* CsInZr₂O₆ (space group Immm): r2SCAN+rVV10 formation energy -2.95 eV atom⁻¹